Calculated properties

compound, space group, system, theory, remark, result
non-crystalline In–Ga–Zn oxide with [In]:[Ga]:[Zn] = 1:1:4, -, "In atom (bonded to 4 O; to 5 O without the defect; 2.17 Å from the defect) at an O vacancy (charge +2; the missing O was bonded to 1 In and 3 Zn; nearest metals Zn at 1.9 Å, Zn at 2.1 Å, In at 2.2 Å, Zn at 2.5 Å and Zn at 3.6 Å)", LAK on r2SCAN geometries, "such values missed their lab check, which had only other elements; a learned potential made the glass", indium-115 quadrupolar coupling C_Q -146 MHz
HfZrO4, Pc, "Al on Hf's site, polar orthorhombic phase, Hf and Zr in alternate (001) planes, charge +1, spin 1, about C1 symmetry, nucleus: O with 2 Zr at 2.04 to 2.16 Å and 1 Hf at 2.05 Å, 2.72 Å from the atom with the most spin", DD-PBE0 on HSE06 geometries, "a lower, rearranged state exists", ¹⁷O isotropic hyperfine coupling constant -6.09 MHz; anisotropic ¹⁷O hyperfine coupling constant b (A∥ = a + 2b) -3.93 MHz; ¹⁷O CQ -1.52 MHz; local spin population from Voronoi analysis 0.044 electrons
Al in place of one Rh atom 2.2 Å below the Rh(111) surface, -, -, RPBE on rescaled rev-vdW-DF2 geometries, the same calculation in rev-vdW-DF2 missed its lab check on pure metals, "substitution energy E_sub (Al on the Rh site, elemental solid reference states) -2.10 eV; segregation energy relative to the equivalent site 4.3 Å below the surface (negative if this site is favored) -0.41 eV"
single gas-phase pair of neutral Ti and Cu atoms, -, "lowest-lying state found, measured from the free-atom dissociation limit", scalar-relativistic CCSD(T), not checked against measurements, interatomic potential energy U(r) at r = 0.2 Å 11659.7 eV; interatomic potential energy U(r) at r = 0.25 Å 7081.9 eV; interatomic potential energy U(r) at r = 0.3 Å 4552.4 eV; interatomic potential energy U(r) at r = 0.35 Å 3090.5 eV; interatomic potential energy U(r) at r = 0.4 Å 2197.3 eV; interatomic potential energy U(r) at r = 0.45 Å 1587.6 eV
clean α-Al2O3(0001) surface, -, "C atom (bonded to H, O and 2 C) of intact adsorbed AlMe2(OiPr), coverage = 0.73/nm2", PBEsol ΔSCF on r2SCAN+rVV10 geometries, "not checked against measurements; at best metastable, as a reacted form is lower", "chemical shift of the C 1s binding energy against C with H, O and 2 C neighbours in a free dimethylaluminium isopropoxide (DMAI) molecule 0.12 eV"
a-SiO2 (4.1 OH/nm²), -, "reaction O-H* + HfCp2Cl2 → O-Hf(C5H5)Cl2* + CpH (HfCp2Cl2 = dichlorobis(cyclopentadienyl)hafnium) at a full inhibitor layer of (dimethylamino)trimethylsilane (bound by SiMe3(NMe2) + H* → SiC3H9* + C2H7N; 2.8 per nm²), less one molecule per cell,, lateral cell area: 1.45 nm²", rev-vdW-DF2//r2SCAN+rVV10, not checked against measurements; one patch of a glass that a learned potential made; the slab has a lower form, "energy of the transition state with respect to the separated reactants 1.37 eV; surface reaction barrier starting from the adsorbed state 2.13 eV; ΔE‡ shift of the TS level by the inhibitor (inhibited − uninhibited, best site on each) 1.16 eV; reaction energy to the adsorbed products, relative to the separated reactants 0.27 eV; reaction energy from the separated reactants to the separated products 0.14 eV"
uncovered (111) face of copper, -, "C atom (bonded to 3 H and N; one of 6 alike) of intact adsorbed HfCp(NMe2)3, coverage = 0.67/nm2", r2SCAN ΔSCF on r2SCAN+rVV10 geometries, "its lab check passed, but had no case like this", BE(C 1s) relative to the Fermi edge with single-line experimental calibration 285.63 eV
interstitial O at the Σ75 (3 -4 0)/(2 -11 10) 52.2° asymmetric grain boundary in CsCl-type RuAl, -, "site ranked 1 of 127 by stability with a machine-learned interatomic potential (1 = most stable), 0.75 solute atoms/nm²", DFT (r2SCAN), not checked against measurements, segregation energy with the solute's ground-state site in bulk RuAl taken as zero (negative when bound) -1.89 eV
adsorption system AlH2(N(CH3)2) on molybdenum (110), -, -, detailed balance with unit sticking on r2SCAN+rVV10//rev-vdW-DF2, the same calculation in rev-vdW-DF2 missed its lab check on binding energies, log10 of the rate constant for desorption in s⁻¹ at 200 °C -19.5; log10 of the rate constant for desorption in s⁻¹ at 300 °C -13.0; log10 of the rate constant for desorption in s⁻¹ at 400 °C -8.4
"Si(100)-(2×1), with one NH2 and one H on each dimer, and every NH2 on the same side of the row", -, "band of the scissor of NH2 bonded to Si (3 modes per cell) at the reacting site before the step N-H* + SiMe3(NMe2) → N-SiMe3* + HNMe2, 1.2 nm² cell", rev-vdW-DF2, -, harmonic vibrational frequency (intensity-weighted average) 1525 cm-1
pristine TiN(100), -, "reaction [C3H7O]* + Ru(EtCp)2 → EtCp* + [C3H7O]Ru(EtCp) (Ru(EtCp)2 = bis(ethylcyclopentadienyl)ruthenium) at a full inhibitor layer of isopropanol (bound by iPrOH → C3H7O* + ½ H2; 5.0 per nm²), at a gas pressure of 10 Pa, in a 1.78 nm² simulation cell", transition-state theory on optB88-vdW//r2SCAN+rVV10, "not checked against measurements; from a constrained structure, not a true saddle; with estimated vibrations", log10 of the reaction probability at 250 °C -82.9
"ZrO2 with the monoclinic P21/c structure, Gd acceptors on 6.25% of the cation sublattice, O-site vacancies (1.56%) providing charge compensation", -, "epitaxial constraint: polar phase (001), biaxial strain -3%, orientation of lowest energy for this phase, 1 SQS, Zr30Gd2O63", r2SCAN+rVV10, not checked against measurements; the monoclinic phase is strongly distorted, "direction-averaged clamped-strain static permittivity 19.4; static εzz at fixed strain, z along the film normal, the long axis along z and the twofold axis normal to z 16.6; direction-averaged optical permittivity 4.82; lowest principal clamped static permittivity ε^S 16.5; intermediate principal static dielectric constant at constant strain 19.8; largest principal static relative permittivity ε^S 22.0"
c-[CCHCHCHCH]* → CHCHCHCCH* on Ru(10-11), -, -, rev-vdW-DF2, not checked against measurements, reaction energy for separately adsorbed reactants and products -0.46 eV
Co(0001) with adsorbed CH3CH, -, -, optB88-vdW//rev-vdW-DF2, the same calculation in rev-vdW-DF2 missed its lab check, "E_f (vs. CH4(g), H2(g)) 1.43 eV"
monoclinic hafnium dioxide, -, "F_{O}-H_{i}, oxygen site having 3 hafnium neighbours, mean distance 2.08 Å, excess of spin-up over spin-down worth 1 μB at charge -1 and 0 μB at charge -2, charge -2 relaxed to a metastable form", DFT (r2SCAN), one charge is never the lowest (negative U); one charge would lose its carrier to a band; from an extrapolated curve; such values missed their lab check, "Franck–Condon relaxation energy in charge state -2 after a vertical transition from charge state -1 0.49 eV; Huang-Rhys parameter for charge state -2, from the relaxed geometry of charge state -1 13"
gas-phase electron-impact dissociative ionization AlHBr + e⁻ → H⁺ + AlBr + 2e⁻, -, -, PBE0-D3(BJ)//ωB97X-D3(BJ), not checked against measurements, thermodynamic threshold (T = 0 K) 15.19 eV